Task: estimate the BLYP result for the (101̄0) surface of Ba₆NiCu (P3̄1c) (t_film = 13.2 Å).
Answer: calculated E_gap 0.00 eV

Q: What does EV93 give for the (010) surface of Rh₃Zn₂Al (Cmmm) (t_film = 6.3 Å)?
A: The work function Φ is 4.27 eV.

Q: What does optB88-vdW give for a Hf-for-Zr substitution (Hf_Zr) in B33 ZrAl (1 in every 12 substituted)?
A: The average DOS within approximately ±0.4 eV of the Fermi level is 0.847 states/eV per atom.

Task: estimate the LDA result for a neutral Se monovacancy (v_Se) (next to 1 Mo and 2 V) in Mo₃VS₆Se₂ (Pm) (relative to the pure elements, supercell of 24 atoms) (remark: doubtful: it includes the strain energy of another functional's geometry).
Answer: ΔE_f 2.34 eV

Task: estimate the PBEsol result for a Zn-for-In substitution (Zn_In) in Sc₃Pd₂In₃ (P6̄2m) (1 in every 9 substituted) (remark: doubtful: the average over energy may be far from the value at the Fermi level itself, and can even change the other way).
Answer: average DOS within approximately ±0.4 eV of the Fermi level 0.596 states/eV per atom

Q: What does PBEsol give for Mg₈S₃O₂SeTe₂ (Pmm2)?
A: The volume is 21.7 Å³ per atom.

Q: What does HSE06 give for the (112̄0) surface of ScZrCu₄Ga₂ (P6̄m2) (t_film = 8.3 Å)?
A: The calculated E_gap is 0.00 eV.

Q: What does r²SCAN give for pyrochlore Pb₂Ta₂O₇?
A: The formation energy from the elements is -2.49 eV atom⁻¹.

Task: estimate the r²SCAN result for NbCo₃NiAg (R3m) (remark: doubtful).
Answer: formation energy from the elements 0.02 eV atom⁻¹

Task: estimate the r²SCAN result for the (100) surface of La5GaSe4 (I4/m) (19.2 Å film).
Answer: work function Φ 2.48 eV

Task: estimate the AM05 result for a neutral Al monovacancy (V_Al) in Ag₅Al (P4/mmm) (24-site supercell, μ_Ag at the Ag-rich limit) (remark: doubtful: it includes the strain energy of another functional's geometry).
Answer: ΔE_f 0.96 eV

Q: What does TM give for an Au-for-Hg substitution (Au_Hg) (site 2 of 2) in CdHgTe₂ (P3m1) (1 in every 8 substituted) (remark: doubtful: it includes the strain energy of another functional's geometry)?
A: The energy of substitution is 0.76 eV.

Task: estimate the HSEsol result for InGaO₃ (P6₁).
Answer: calculated E_gap 3.50 eV
When InGaO3 (β-Ga2O3 type, C2/m) is measured, the band gap is 3.3 eV (approximate).

Q: What does WC give for an Al-for-Sn substitution (Al_Sn) (site 6 of 7) in Sn₇Ge₂Si₅ (Imm2) (1 in every 14 substituted)?
A: The average DOS within approximately ±0.4 eV of the Fermi level is 0.145 states/eV per atom.

Q: What does PBEsol+DMFT give for the (100) surface of K₂CuVS₄ (Fddd) (t_film = 4.0 Å)?
A: The calculated E_gap is 0.83 eV.

Q: What does PBEsol+D3(BJ) give for GaAl₅As₃Sb₃ (Cm)?
A: The calculated largest energy gap near the Fermi level is 0.633 eV and the calculated occupied-unoccupied gap is 0.633 eV.